crystal & space group & method & density [g/cm³] & energy above competing phases [meV/atom] & cohesive energy [eV/atom] & experimental value \\
\hline
Tl2SiSe3 & P-1, No. 2 & r²SCAN+rVV10 & 6.53 & -7 & 3.49 & density 6.49 g/cm³ (triclinic, X-ray density) \\